Calculated properties

Crystal, Case, Method, Remark, Result
bare Mo(110), "ordered monolayer of the alkyne C6H10 (R-C≡CH → RCC* + ½ H2, R = butyl)", optB88-vdW on rev-vdW-DF2 geometries, this kind of calculation missed its lab check, SAM packing density with the lowest energy per adsorbate (3.58 vs 4.09 vs 4.77) 3.58 molecules/nm²
pristine Cu(100), "ordered monolayer of the alkyne C20H38 (R-C≡CH → RCC* + ½ H2, R = octadecyl)", optB88-vdW on rev-vdW-DF2 geometries, this kind of calculation missed its lab check, SAM packing density with the lowest energy per adsorbate (3.94 vs 4.51 vs 5.26) 3.94 molecules/nm²
pristine (001) facet of monoclinic-phase HfO2, "ordered monolayer of the carboxylic acid C12H24O2 (R-COOH → RCOO* + H*, R = undecyl, H* on a surface anion)", optB88-vdW on rev-vdW-DF2 geometries, "this kind of calculation missed its lab check; at one density or more, includes a rearrangement of the surface", "optimal packing density in terms of energy per molecule, comparing 2.53 and 3.79 2.53 molecules/nm²"
"TiO2 (anatase, (101) surface, no adsorbates)", "ordered monolayer of the thiol C2H6S (R-SH → RS* + H*, R = ethyl, H* on a surface anion)", BEEF-vdW on rev-vdW-DF2 geometries, "this kind of calculation missed its lab check; at one density or more, protons moved, so the layer isn't quite the equation's product", SAM packing density with the lowest energy per adsorbate (2.58 vs 3.45 vs 5.17) 2.58 molecules/nm²